Simulation summary

| Crystal | Symmetry | Functional | Bulk modulus K [GPa] |
|---|---|---|---|
| CaB2C6 | #42 | r2SCAN+rVV10 | 141 |
| La2Zr3Ge4 | #14 | r²SCAN | 96 |
| PbSnS2 | #26 | r2SCAN+rVV10 | 37 |
| molybdite (molybdenum trioxide) | - | r2SCAN+D4 | 54 |
| YRh3 | #194 | r2SCAN+rVV10 | 187 |
| ThCr2Si2-type SmCo2Si2 | - | r²SCAN | 150 |
| KCdGeAs2 | #2 | r²SCAN | 26 |
| AgZnGaS3 | #8 | r2SCAN+rVV10 | 75 |
| In3VO7 | Cmcm | r²SCAN | 169 |
| Al32SbN31 | #215 | r²SCAN | 198 |
| Ru3AuAl4 | #47 | r²SCAN | 203 |
| CaSb2Te4 | R-3m | r2SCAN+rVV10 | 32 |
| W31Ga | #225 | r²SCAN | 313 |
| Cu3Be | #123 | r²SCAN | 160 |
| ZrZn3 | #194 | LDA | 126 |
| Sr12Co6GeSi11O42 | #1 | r2SCAN+U | 95 |
| Pt3Sn2Sb | Cmcm | r²SCAN | 143 |
| YSbSe3 | Pnma | r2SCAN+rVV10 | 33 |
| Sr3CdO | #123 | r2SCAN+rVV10 | 40 |
| ErPd3Zn2 | #164 | r²SCAN | 129 |
| Sr4SnO6 | Cmce | r²SCAN | 105 |
| Y3MgIn2 | #65 | r2SCAN+rVV10 | 59 |
| Sr3BiO6 | R-3 | r²SCAN | 84 |
| OsCd3In8Sn4As16 | #119 | r2SCAN+rVV10 | 59 |
| Pd9ZnSb2 | P4/mmm | r²SCAN | 165 |
| Ti3Nb2Mo | #11 | r²SCAN | 152 |
| Al2SiTe | #12 | r²SCAN | 27 |
| Nb3Cu2 | I4/mmm | r²SCAN | 172 |
| RhPt | #166 | r²SCAN | 278 |
| Pr2ZnAl | P4/mmm | r²SCAN | 53 |
| NaZnAs | P4/nmm | r2SCAN+rVV10 | 46 |
| Sc7In8NbF48 | #148 | r²SCAN | 14 |